- carbon dioxide-III (space group Cmce), uniaxial strain ε = -1.2% along [100]: HSE06+D3 a 5.515 Å, b-axis lattice constant 4.979 Å, lattice parameter c 6.586 Å, D_calc 1.617 g/cc, average nearest-neighbor distance 1.162 Å, shortest C–X distance (X in the first shell) 1.162 Å [expt.: unstrained CO2 (solid, Pa-3): density 1.53 g/cm³ (solid)]
- L12 TiPd3 (space group Pm-3m): MACE-MPA-0 (machine-learned potential) Hill shear modulus 96.34 GPa, polycrystalline Young's modulus (Hill) 247.9 GPa, C11 296.1 GPa, C12 142.5 GPa, C44 112.1 GPa, Poisson's ratio from the Hill-averaged bulk and shear moduli 0.287
- thallium arsenic selenide (space group R3m), +2.25% strain along [1-100], no Poisson relaxation: GW (G0W0@PBEsol) calculated lowest direct bandgap 1.074 eV [expt.: unstrained Tl3AsSe3 (R3m): band gap 1.3 eV]
- C14H16Cl2N2O6 (space group P-1): GW (G0W0@r2SCAN) calculated lowest direct bandgap 4.171 eV
- Ag5Zn4Al (space group P4/mmm): PBEsol N(E) within ~0.2 eV of E_F 0.233 states/eV per atom
- 36H-carborundum, -2.25% biaxial strain parallel to (0001), zero out-of-plane strain: DD-PBE0 calculated E_g 2.64 eV [expt.: unstrained SiC (phase not stated): band gap 3.0 eV (298 K)]
- ZnSr4O5 (space group I4/m): rigid-ion Morse (force field) cell volume per atom 15.5 Å³/atom
- RhLi3H6 (space group C2/m): PBEsol CBM effective mass 0.91 m₀
- CClN (space group Imm2): AFQMC cohesive energy of the solid 4.228 eV atom⁻¹
- Cu2I4BrCl (space group Pm): r2SCAN cell volume per atom 31.7 Å³/atom
- InB3N4 (space group Amm2), +1.5% biaxial strain parallel to (010), zero out-of-plane strain: LDA calculated E_g 0.60 eV
- C4H9PO4S (space group Pc): HSE06+D3 a 7.132 Å, b-axis lattice constant 5.167 Å, lattice parameter c 13.22 Å, D_calc 1.472 g/cc, average nearest-neighbor distance 1.245 Å, conventional unit-cell parameter β 121.5 deg
- PbNiLu (space group P63mc): r2SCAN a 4.481 Å, lattice parameter c 7.094 Å, D_calc 11.87 g/cc, average nearest-neighbor distance 2.734 Å, shortest Pb–X distance (X in the first shell) 2.668 Å, longest Pb–neighbour distance in the first coordination sphere 3.201 Å
- Ni3Fe (space group I4/mmm): HSE06 E_f -0.20 eV atom⁻¹
- Al3Fe4Mn (space group P4/mmm): HISS (remark: doubtful: it relaxed to a cell whose proportions differ from the given one's by over 8%) cell volume per atom 14.0 Å³/atom
- Ga2F3 (space group C2/m), pressure: 16 GPa: LDA CBM effective mass 0.48 m₀
- Sr2NiAg (space group P63/mmc): MACE-MPA-0 (machine-learned potential) C44 7.23 GPa, Poisson's ratio from the Hill-averaged bulk and shear moduli 0.300, polycrystalline longitudinal sound velocity 2.919 km/s, polycrystalline shear wave velocity 1.559 km/s, elastic Debye temperature θ_D 160.5 K
- ScZrTaO6 (space group P-31c), on the lattice of ScTiTaO6: r2SCAN C13 167.2 GPa, C33 257.2 GPa, C44 116.4 GPa, Poisson's ratio from the Hill-averaged bulk and shear moduli 0.319, polycrystalline longitudinal sound velocity 7.460 km/s, polycrystalline shear wave velocity 3.847 km/s
- Au3LaO4 (space group Pm-3n): TM N(E) within ~0.4 eV of E_F 0.308 states/eV per atom
- Co3SrB (space group Imma): r2SCAN polycrystalline longitudinal sound velocity 4.637 km/s, polycrystalline shear wave velocity 2.168 km/s, elastic Debye temperature θ_D 295.0 K
- C10H6Cl2AuI4N2 (space group P-1), -2% isotropic strain within the (001) plane: r2SCAN+D3(BJ) cell volume per atom 17.6 Å³/atom
- Ga3InBAs5 (space group R3m), pressure: 2 GPa: WC N(E) within ~0.2 eV of E_F 0.029 states/eV per atom
- C3H2F6O4S2 (space group P21), pressure: 4 GPa: HSE06+D3 longest S–neighbour distance in the first coordination sphere 1.418 Å, volume change -18.24 %
- PbFe2Ca3O9 (space group P-3m1), same cell size and shape as Ba3Fe2PbO9: HSE06 calculated E_g 0.00 eV